## RaNi3V2O8(OH)2 [R-3m, no. 166]
r²SCAN+U results
avg. Bader vol. (Ra): 28.6 Å³
avg. Bader vol. (Ni): 8.5 Å³
avg. Bader vol. (V): 7.5 Å³
avg. Bader vol. (O): 13.9 Å³
avg. Bader vol. (H): 1.6 Å³

## Ce6B2C3Br3 [P2/m, no. 10]
r2SCAN results
carbon 2p occupation number per atom: 3.1
occupied C 2p band center relative to the Fermi level: -2.68 eV
bromine 4p occupation number per atom: 5.3
occupied Br 4p band center relative to the Fermi level: -5.74 eV

## ordered Mg1.5Zn2.5Ag [P-1, no. 2]
r2SCAN results
4d-projected local density of states at the Fermi level per eV per silver atom: 0.025
3d-projected local density of states at the Fermi level per eV per zinc atom: 0.004

## La4TcCl5 [C2/m]
r²SCAN+rVV10 results
lanthanum 5d occupation number per atom: 1.8
occupied La 5d band center relative to the Fermi level: -2.77 eV
lanthanum 4f occupation number per atom: 0.2
occupied La 4f band center relative to the Fermi level: -2.34 eV
technetium 4d occupation number per atom: 6.2
occupied Tc 4d band center relative to the Fermi level: -1.77 eV

## SrMg4 [I4/m, no. 87]
r2SCAN results
free-carrier plasma frequency: 4.87 eV
√⟨v_F²⟩: 7.78 ×10⁵ m/s
λ × ρ0: 16.8 ×10⁻¹⁶ Ω m²
minimum unscreened plasma frequency: 4.61 eV
max. plasma freq.: 5.00 eV
ρ × λ (best axis): 16.4 ×10⁻¹⁶ Ω m²

## Li3CuF6 [Pna21, no. 33]
r2SCAN results
electric field gradient Vzz at Cu: 1.37 ×10²¹ V/m²
EFG asymmetry parameter η at the Cu site: 0.55
magnitude of the Cu quadrupole coupling constant: 7.26 MHz
highest-frequency Cu NQR line: 3.81 MHz

## Ca2Pd5Zn12 [R-3m]
r2SCAN results
D(EF): 0.37 per eV per atom

## (C3H6O)(Br2) [C2/c]
r²SCAN+rVV10 shifted to the HSE06 gap results
direct optical absorption onset E_onset at 1 μm⁻¹: 3.69 eV
theoretical onset energy in excess of the band gap Eg: 0.05 eV
direct optical absorption onset E_onset at 10 μm⁻¹: 3.69 eV
optical absorption coefficient for vertical transitions at a wavelength of 589 nm: 0.00 per μm
limiting efficiency of a 0.5-micrometre-thick solar cell based on the direct absorption spectrum: 0.6 %

## Fr2RuF6 [P-3m1, no. 164]
r2SCAN results
ruthenium 4d occupation number per atom: 5.6
centroid of the occupied Ru 4d PDOS (E_VBM = 0): -4.08 eV
fluorine 2p occupation number per atom: 5.6
centroid of the occupied F 2p PDOS (E_VBM = 0): -4.68 eV

## CsTlTe [C2/m, no. 12]
r²SCAN+rVV10 results
conduction-band effective mass: 0.46 m_0

## ZnPtTaO6 [P42nm, no. 102]
r2SCAN results
D(EF): 0.30 per eV per atom

## MoCo10B3 [Fm-3m]
r2SCAN results
minimum cobalt–boron bond distance d_min: 2.06 Å
minimum molybdenum–cobalt bond distance d_min: 2.37 Å